Computed values

Compound & Space group & Method & Remark & Result \\
\hline
Zn2TeS & P-4m2 & r2SCAN + SOC & - & intrinsic electrical conductivity divided by the relaxation time at 600 K 1.9e-05 ×10¹⁸ per Ω m s; intrinsic electrical conductivity divided by the relaxation time at 900 K 0.0019 ×10¹⁸ per Ω m s \\
trigonal calcium silver selenide (CaAg2Se2) & P-3m1, trigonal & r²SCAN & - & rms vibrational amplitude of silver in the c direction at 298 K 0.143 Å; root mean square atomic displacement (Ag, ⊥ c, 298 K) 0.154 Å; rms vibrational amplitude of calcium in the c direction at 298 K 0.116 Å; root mean square atomic displacement (Ca, ⊥ c, 298 K) 0.110 Å; rms vibrational amplitude of selenium in the c direction at 298 K 0.101 Å; root mean square atomic displacement (Se, ⊥ c, 298 K) 0.105 Å \\
SrAg2Se2 & P-3m1 & r2SCAN+rVV10 & without LO-TO splitting & highest optical phonon frequency at Γ 169 cm⁻¹ \\
Ba4TiP4 & P-43n & r2SCAN+rVV10 and r2SCAN & signs depend on the cell's orientation & piezoelectric strain tensor component d14 7.5 pC/N \\